Computed values

formula & space group & case & theory & remark & result \\
\hline
HBr adsorbed on bare tetragonal SrTiO3(001), SrO-ended & - & coverage 0.83 per nm², intact & ωB97M-V//r2SCAN+rVV10 & not checked against measurements; the real surface's reconstruction is left out; at best metastable, as a reacted form is lower in r2SCAN+rVV10 & adsorption energy (negative if bound) -0.37 eV \\
CF2 on a fluorinated rutile GeO2(110) slab with 5.6 terminal and 5.6 bridging F per square nanometre & - & molecular adsorption, coverage 0.93 nm⁻² & r2SCAN+rVV10 & at best metastable, as a reacted form is lower in r2SCAN+rVV10 & E_def,surf 0.01 eV; ΔE_def of the adsorbate 0.00 eV; adsorbate-surface interaction energy E_int at the adsorbed geometry -0.30 eV; non-local dispersion part of the adsorption energy -0.13 eV; zero-point vibrational energy difference upon adsorption 0.03 eV; highest harmonic wavenumber of the adsorbate 1220 cm⁻¹ \\
reaction Al(CH3CH(CH2)CH3)(dmap)* → Al(CH3CH(CH2)CH3)* + dmap* on Al-terminated NiAl(100) & - & dmap: 1-dimethylamino-2-propoxide & r2SCAN+rVV10//rev-vdW-DF2 & this method puts whole depositions too far uphill & ΔEr (each adsorbed species calculated separately) -0.27 eV \\
amorphous InZnO_x (In/Zn = 5/1) & - & O atom (bonded to 4 In; to 3 In without the defect; 3.26 Å from the defect) at an O vacancy (charge +2; the missing O was bonded to 3 In and 1 Zn; nearest metals Zn at 2.1 Å, In at 2.4 Å, In at 2.5 Å, In at 2.6 Å and In at 3.1 Å) & r2SCAN & not checked against measurements; a learned potential made the glass; without the cell's charged background, about 0.2 eV higher per unit of positive charge; with the core hole its sign may differ & initial-state O 1s binding energy relative to the average for oxygen in the defect-free film -0.12 eV; initial-state O 1s core-level shift (CLS) from the same atom's binding energy in the pristine structure 0.32 eV \\
the gas-phase ion-pair formation e⁻ + TiCl3(hfac) → TiCl2(hfac)⁺ + Cl⁻ + e⁻ & - & hfac: hexafluoroacetylacetonato & ωB97M-V//ωB97X-D3(BJ) & not checked against measurements & thermochemical threshold at 0 K 7.26 eV \\
alpha-aluminium oxide & R-3c, rhombohedral & lithium-for-aluminum substitution (Li_Al), total magnetic moment 1 μB for q = +1 and 0 μB for q = 0 & r2SCAN + one-dimensional multiphonon theory with HSE06 coupling & the spin is unsure; from an extrapolated curve; such values missed their lab check badly, and real capture can be far faster & hole capture cross-section σp at room temperature via direct multiphonon emission, defect charge q = 0 before capture 6.4e-17 cm² \\
a-InGaZnO (In:Ga:Zn = 2:3:1) & - & In atom (bonded to 5 O; 2.91 Å from the defect) at interstitial H (charge -1; as a hydroxyl; nearest metals Ga at 2.3 Å, Zn at 2.5 Å, Zn at 2.8 Å, Ga at 2.9 Å and In at 2.9 Å) & r2SCAN & not checked against measurements; a learned potential made the glass; it may ionize in a larger cell; metals trap two of the electrons, and in HSE06 such forms are almost never as stable as charge +1; without the cell's charged background, about 0.2 eV higher per unit of positive charge; with the core hole its sign may differ & initial-state In 1s binding energy relative to the average for indium in the defect-free film -0.53 eV; initial-state In 1s core-level shift (CLS) from the same atom's binding energy in the pristine structure -0.17 eV \\
(-111) face of bare monoclinic ZrO2 & - & ordered monolayer of the thiol C11H25NS (R-SH → RS* + H*, R = 11-aminoundecyl, H* on a surface anion), 4.51 molecules/nm², 2 per cell & optB88-vdW on rev-vdW-DF2 geometries & this kind of calculation missed its lab check; such changes were mostly too negative; protons moved, so the layer isn't quite the equation's product & work function shift relative to the uncoated surface, from the vacuum potential step in the absence of band bending -0.29 eV \\